Simulation summary

tetragonal SrTiO3 (space group I4/mcm), Cr on the Ti site (Cr_Ti), charge 0, spin 1, about C1 symmetry, nucleus: O with 1 Ti at 1.92 Å, 1 Cr at 1.96 Å and 2 Sr at 2.68 to 2.69 Å, 1.96 Å from the atom with the most spin by DD-PBE0 on HSE06 geometries (remark: some of the distortion may be the host's own) => ¹⁷O A_iso 1.51 MHz, anisotropic ¹⁷O hyperfine coupling constant b (A∥ = a + 2b) 1.93 MHz, ¹⁷O nuclear quadrupole coupling e²Qq/h -2.90 MHz, spin-up minus spin-down electron count in the atom's Voronoi cell 0.032 electrons
hexagonal BN, C on the B site complexed with a N-site vacancy (C_B–V_N), at the measured lattice, charge -1, spin 1/2, about C1 symmetry, nucleus: N with 2 B at 1.47 to 1.56 Å and 1 C at 1.60 Å, 1.6 Å from the atom with the most spin by DD-PBE0 on HSE06 geometries (remark: this charge is never the stable one) => ¹⁴N isotropic hyperfine coupling constant -2.98 MHz, ¹⁴N anisotropic hyperfine constant b (A∥ = a + 2b) 3.17 MHz, ¹⁴N nuclear quadrupole coupling constant 3.45 MHz, spin-up minus spin-down electron count in the atom's Voronoi cell 0.043 electrons
alpha-cristobalite SiO2 (101) surface carrying 4.9 × 10¹⁴ single silanols/cm², band of the O-H stretch of OH bonded to Hf (one mode per cell) at the reacting site after the step Hf-O-H* + Hf(NMe2)4 → Hf-O-Hf(NMe2)3* + HNMe2 (earlier: HfCl4 binds at O-H and loses Cl as HCl, then H2O replaces the grafted group's Cl with OH, releasing HCl (three times)), lateral cell size 1.6 nm² by r2SCAN+rVV10 (remark: not checked against measurements; the product may have lower forms) => infrared band strength per cell for out-of-plane polarisation 15 km/mol
uncovered (110) face of tantalum, Al atom (in AlCl2; bonded to 2 Cl, and to 3 Ta of the surface) of the adsorbed product of the step AlCl3 → AlCl2* + Cl*, 0.81 nm⁻² coverage by r2SCAN on r2SCAN+rVV10 geometries (remark: the product may have lower forms) => ground-state Bader charge of Al 1.12 e, net Bader charge of the core-ionized aluminum atom, core-hole charge included 0.57 e, increase in the adsorbate's Bader electron population with the core hole (an overestimate of the charge transfer) 1.34
β-ZrF4 (-111) surface, ligand transfer F* + Al(CH3)3 → CH3* + AlF(CH3)2, which hands CH3 to a top Zr atom (originally bonded to 6 F), lateral cell area of 1.80 nm² by RPBE//r2SCAN+rVV10 (remark: not checked against measurements) => relative energy of the most stable bound configuration found, referenced to the separated reactants -0.05 eV, E(separated products) − E(most strongly bound state found) 0.52 eV
breakup of surface-bound H2 into 2 adsorbed H on NiAl(100) terminated by Al by harmonic transition-state theory on optB88-vdW//rev-vdW-DF2 (remark: the same calculation in rev-vdW-DF2 missed its lab check on barriers) => log10 k_fwd (s⁻¹) at 200 °C 8.0, log10 k_fwd (s⁻¹) at 300 °C 8.3, log10 k_fwd (s⁻¹) at 400 °C 8.5, log10 of the reverse rate constant in s⁻¹ at 300 °C, per site at unit coverages 2.2, log10 of the probability of reaction per surface impingement from the gas at 300 °C -2.8
*CH3C(O)2CHC(O)O → *CH3C(O)2CC(O)O + *H over Rh(100) by RPBE//rev-vdW-DF2 (remark: not checked against measurements) => reaction energy for separately adsorbed reactants and products 0.09 eV
MFM capacitor of tetragonal (P4mm) PbZr0.5Ti0.5O3 (001) with its Ir-terminated IrAl(001) top and bottom electrodes shorted, 16 cation planes thick, ending in (Zr,Ti)O2 below and PbO above, ordered alloy, CsCl-type IrAl strained to fit the film, abrupt single-domain model, polarized toward the top interface, planes counted from the interface that the polarization points away from by r2SCAN+rVV10 (remark: not checked against measurements; the electrode is strained by up to 5.7%) => out-of-plane polar cation–anion displacement δz in cation plane 1 0.33 Å, out-of-plane polar cation–anion displacement δz in cation plane 2 0.45 Å, out-of-plane polar cation–anion displacement δz in cation plane 3 0.36 Å, out-of-plane polar cation–anion displacement δz in cation plane 4 0.48 Å, out-of-plane polar cation–anion displacement δz in cation plane 5 0.36 Å, out-of-plane polar cation–anion displacement δz in cation plane 6 0.48 Å
Ge(100)-(2×1):Br with one Br on each dimer atom, etch step (*Ge)2(*GeBr)GeBr + Cl(g) → (*Ge)2GeBrCl + *GeBr• (Cl• breaking the Ge-Ge dimer bond), lateral cell area of 1.28 nm² by HSE06-D3(BJ)//r2SCAN+rVV10 with a ωB97M-V cluster correction (remark: r2SCAN+rVV10 missed its lab check on barriers; a barrierless path may exist; semilocal DFT tends to lower or remove radicals' barriers) => reverse barrier 0.31 eV
reaction CH3* → CH2* + H* on Ni-terminated δ-Ni2Si(100) (axes b < a < c) precovered with 7.6 CH3 per nm², simulation cell of 1.05 nm² in the surface plane by rev-vdW-DF2 (remark: not checked against measurements; the layer rearranges into a higher form than its reference, and a lower one may exist; the search may have missed a lower arrangement of the layer) => reaction energy for separately adsorbed reactants and products 0.29 eV
polar-oriented GaN with SiO2 overlayers, Ga atom (bonded to 3 N at 2.01 to 2.04 Å and 1 Si at 2.48 Å; 1.8 Å from the defect's centre; 0.5 Å into the GaN from the interface at the Ga face (0001) of GaN) at an O vacancy (charge 0; 0.7 Å into the amorphous SiO2 from the interface at the Ga face (0001) of GaN) in a stack by HSE06 ΔSCF (remark: atoms' shifts narrowly missed their lab check; one small model of the interface) => Ga 2p chemical shift relative to the same atom in the absence of the defect -0.88 eV
amorphous HfO2 with 6.7 OH per nm², N atom (in C4H12HfN2; bonded to 2 C and Hf) of the adsorbed product of the step O-H* + O-Hf(NMe2)3* → (O)2Hf(NMe2)2* + HNMe2 (earlier: Hf(NMe2)4 binds at O-H and loses NMe2 as HNMe2), coverage 0.84 per nm² by HSE06 ΔSCF on r2SCAN+rVV10 geometries (remark: its lab check passed, but had no case like this; one small patch, and a learned potential made the glass; the product may have lower forms) => N 1s BE (vs. E_vac of the adsorbate-free surface, one-point calibration to experiment) 402.08 eV
amorphous ternary oxide containing indium and zinc in a mole ratio of 1 to 2, O atom (neighbours Zn at 1.95 Å (which has 4 O), Zn at 1.99 Å (3 O), In at 2.11 Å (5 O), In at 2.34 Å (6 O); 2.7 Å from the defect) at an O vacancy holding two H (charge 0; as two H on metals; the missing O was bonded to 1 In and 3 Zn; nearest metals Zn at 1.9 Å, Zn at 2.0 Å, In at 2.1 Å, Zn at 2.7 Å and Zn at 2.9 Å) by HSE06 on r2SCAN geometries (remark: such values missed their lab check; a learned potential made the glass) => electric quadrupole coupling constant C_Q of the O-17 nucleus 1.64 MHz, asymmetry parameter η of the electric field gradient tensor 0.25
Nb(110) + 19.6 F/nm² (adsorbed on the bare surface), lateral cell area of 0.92 nm² by r2SCAN+rVV10 (remark: a rebuilt layer, which a real surface needn't reach) => number of broken back bonds per cell 6
atomic H adsorbed on Si-terminated C54-TiSi2(111) precovered with 6.6 I per nm², simulation cell of 1.36 nm² in the surface plane by rev-vdW-DF2 (remark: this method missed its lab check on clean surfaces; the surface itself rearranges) => formation energy relative to H2(g) -0.08 eV, ΔE_ads relative to the clean surface (positive = weaker adsorption) 0.18 eV
sphalerite-type CdTe, F on the Te site complexed with a Cd-site vacancy (F_Te–V_Cd), charge -1, Cs symmetry, local vibrational mode: the highest of 2, an asymmetric Cd-F-Cd stretch by r2SCAN => harmonic frequency 347 cm-1, vibrational wavenumber in the harmonic approximation using a cell with 64 sites and a single k point 348 cm-1
Si on Hf's site near the interface of HfO2/SiO2 on Si(001), a-HfO2 region, 4.5 Å from interface 3 (second interface of SiO2 with HfO2), 7-fold coordinated to O by r2SCAN (remark: one site in one model; shallow levels aren't counted; includes a wider rearrangement of the stack) => most stable charge state over the full Si bandgap 0.00 e
missing oxygen atom in amorphous In-Ga-Zn oxide with In, Ga and Zn in the atomic ratio 2:1:2, 161-atom supercell, sample 7, EF at the CBM, referenced to ½O2 by HISS (remark: a learned potential made the glass; not checked against measurements) => formation energy E^f[X^q] of the lowest-energy site, q = +2 2.57 eV
Hf-site co-substituted SrHfO3 perovskite (1 Mg + 1 W, 8-f.u. cell), minimum-energy configuration among those sampled, fully optimized, P-1 symmetry, a ≤ b ≤ c in pseudocubic notation by LDA (remark: the same calculation in PBEsol on the r2SCAN+rVV10 structure missed its lab check) => aa component of the electronic dielectric tensor 4.56, b-axis optical permittivity 4.58, optical dielectric constant along the c axis 4.54
H2(ads) → 2 H(ads) on Ir(111) with 5.8 preadsorbed N atoms per nm², simulation cell of 1.03 nm² in the surface plane by RPBE//rev-vdW-DF2 (remark: a stray imaginary mode, so a lower structure may lie near; the saddle is mainly another motion than the bond's breaking) => activation energy from the adsorbed reactant 0.12 eV
clean Al(111) single-crystal surface, ordered monolayer of the thiol C12H26S (R-SH → RS* + ½ H2, R = dodecyl), 4.15 × 10¹⁴ molecules/cm², 2 per cell by r2SCAN+rVV10 on rev-vdW-DF2 geometries (remark: not checked against measurements) => φ (uncoated substrate) 4.15 eV
gaseous Sc(NH2), name: amidoscandium by binary-encounter-Bethe (BEB) theory on G0W0 levels//ωB97X-D3(BJ) (remark: not checked against measurements) => total electron-impact ionization cross section at 50 eV 8.47 Å², total electron-impact ionization cross section at 70 eV 8.42 Å², total electron-impact ionization cross section at 100 eV 7.88 Å², total electron-impact ionization cross section at 200 eV 6.01 Å², total electron-impact ionization cross section at 500 eV 3.46 Å², total electron-impact ionization cross section at 1000 eV 2.08 Å²
beta-Ga2O3 (space group C2/m), N on O's site next to a vacancy of O, on the O site with 4 Ga neighbours at a mean 2.01 Å and the O site with 4 Ga neighbours at a mean 2.01 Å, net spin 1 μB at charge +2 and 0 μB at charge +1, in a metastable form at charge +2 by HSE06 (remark: the host also self-traps holes; such barriers missed their lab check, and real ones can be far lower) => ΔEb for hole capture, q = +1 (classical, from potential energy curves along the configuration coordinate) 0.02 eV, ΔEb for h⁺ capture (Marcus), initial charge state +1 0.03 eV
an O vacancy with added N near the interface of amorphous Al2O3 on amorphous InGa3Zn2O8, 1.1 Å into the amorphous InGa3Zn2O8 from interface 1 by r2SCAN (remark: one site in one model; the glass itself may hold the carrier; includes a wider rearrangement of the stack; the same calculation in HSE06 missed its lab check) => trap energy ET − EV for the +3/+2 transition, with respect to the a-InGa3Zn2O8 valence band 1.09 eV
SiHI3* → SiI3* + H* on the Ni/Si-terminated NiSi(010) surface (lattice parameters b < a < c) by r2SCAN+rVV10//rev-vdW-DF2 (remark: the same calculation in rev-vdW-DF2 missed its lab check; no saddle was found on the path; a reactant or product has no intact minimum) => Ea,app along the proposed path (gas-phase reactant as reference) -2.34 eV
interstitial hydrogen close to the interface between HfO2 and GaN(0001), 1.1 Å into the amorphous HfO2 from interface 1, the Ga face, (0001), of GaN against HfO2, bonded to 1 O at charge +1, bonded to 1 Ga + 1 Hf at charge -1 by HISS (remark: one site in one model; the H stays a proton, with its electrons on the stack's own atoms; its depth differs with its charge; the same calculation in HSE06 missed its lab check) => effective correlation energy U_eff at charge state 0 -3.83 eV
amorphous phase of In-Ga-Zn-O with 1:2:1 cation stoichiometry, 12 non-hydroxyl O atoms (those within 4 Å of the defect) at interstitial H (charge +1; as a hydroxyl; nearest metals Zn at 2.2 Å, Zn at 2.6 Å, Ga at 2.7 Å, Ga at 2.8 Å and In at 2.9 Å) by r2SCAN (remark: not checked against measurements; a learned potential made the glass; without the cell's charged background, about 0.2 eV higher per unit of positive charge) => average initial-state O 1s core-level binding energy shift relative to the same atoms in the defect-free structure 0.09 eV
reaction Co(Me-amd)2(g) + 5/7 Si2H6(g) → Co(s) + 10/7 [CH3][N]1[SiH]2[N]([CH3])[C]12[CH3](g) + 8/7 CH2NH(g) + 8/7 CH4(g), Me-amd: N,N'-dimethylacetamidinate by RPBE//rev-vdW-DF2 (remark: this method missed its lab check, putting depositions too far uphill) => reaction energy without zero-point or thermal corrections -0.53 eV, ΔG_rxn (200 °C, each gas at 1 bar) -1.85 eV, ΔG_rxn (300 °C, each gas at 1 bar) -2.13 eV, ΔG_rxn (400 °C, each gas at 1 bar) -2.40 eV
atomic carbon adsorbed on the Al–Ru-terminated (110) surface of RuAl, carbon coverage of 1.3 nm⁻², most stable position by rev-vdW-DF2 (remark: this method missed its lab check on pure metals) => energy change for decomposition of gaseous CH4 into adsorbed C and 2 H2(g) (negative if energy is released) 1.20 eV
a-HfO2/a-In3GaZn2O8 stack, O atom (bonded to 3 Hf at 1.99 to 2.61 Å and 1 Ag at 2.35 Å; bonded to the added Ag; 1.2 Å into the amorphous HfO2 from the interface) at interstitial Ag (charge +1; 0.5 Å into the amorphous In3GaZn2O8 from the interface) in a stack by r2SCAN ΔSCF on HSE06 geometries (remark: atoms' shifts narrowly missed their lab check; one small model of the interface; includes a wider rearrangement of the stack; atoms move off their sites) => O 1s chemical shift from the average binding energy in the bulk-like region of the amorphous HfO2 in the absence of the defect 0.15 eV
Cd(C2H5O7P2)(H2O)4⁻ (aq), octahedral, singlet, ligand bound by 2 phosphoryl O, protonated at alcohol O and phosphoryl O; ligand, in any protonation state: 1-hydroxyethane-1,1-diphosphonate by B3LYP-D4/C-PCM with no outer waters => bond distance d(O–H) for the H with the most positive atomic charge 0.971 Å, vibrational ZPE 506.7 kJ/mol, coordination number of Cd 6
near-surface diffusion of atomic P into the Mo(111) slab, θ = 1.9 P atoms nm⁻², penetration from the preferred surface site to the preferred site 2.15–4.3 Å deep by rev-vdW-DF2 (remark: not checked against measurements; run without spin, though it may be magnetic; the saddle leads to a state with a displaced host atom) => overall electronic energy barrier (w/o ZPVE) 5.77 eV, shift in activation energy due to zero-point vibrations 0.02 eV, prefactor of the rate constant at 300 °C 1e+12 s⁻¹